formula & symmetry & case & theory & remark & result \\
\hline
rhombohedral LaY$_2$B$_6$ & R-3m & (0001)-plane biaxial strain: +2% & mBEEF & doubtful & E$_{strain}$ 6.811 meV atom⁻¹ \\
cubic Cs$_2$KVCl$_6$ & Fm-3m & - & AM05 & - & calculated energy band gap 0.00 eV \\
tetragonal SrCuAsF & P4/nmm & - & PET-MAD-S 1.6 (machine-learned potential) & - & C$_{44}$ 39.90 GPa; VRH Poisson's ratio 0.322; polycrystalline longitudinal elastic wave velocity v$_l$ 4.359 km s⁻¹; transverse sound velocity v$_t$ of the polycrystalline aggregate 2.233 km s⁻¹; Debye temperature Θ$_D$ from the average sound velocity 283.3 K \\
tetragonal MgMnCoPt & P-42m & (100)-plane biaxial strain: +2% & hybrid DFT (HSE06) & doubtful: the cells may be in different spin or electronic states, so their differences needn't come from the stated change & total magnetic moment per atom 1.51 Bohr magnetons per atom \\
SnGeO2 & Pc & +0.5% biaxial strain in the (010) plane & rev-vdW-DF2 & - & average volume per atom 17.9 Å³ per atom \\
trigonal HfCrCN & P3m1 & - & MACE-MPA-0 (machine-learned potential) & not the ground state & modulus of rigidity (Hill average) 82.87 GPa; VRH Young's modulus 219.8 GPa; C$_{11}$ 361.3 GPa; C$_{12}$ 122.1 GPa; C$_{13}$ 115.0 GPa; C$_{33}$ 485.0 GPa \\
Cs2Rb2AuBr2Cl & P2/m & - & DFT (r2SCAN) & - & calculated energy band gap 3.72 eV \\
tetragonal B$_2$Sc$_3$N$_4$P & I-4m2 & - & DFT (r2SCAN) & - & ρ 3.346 g/cm^3; mean NN distance 1.951 angstrom; unit-cell edge length a 3.198 angstrom; lattice parameter c 23.63 angstrom; ⟨d$_{NN}$⟩ (Sc site, 4-fold coordination) 2.073 angstrom \\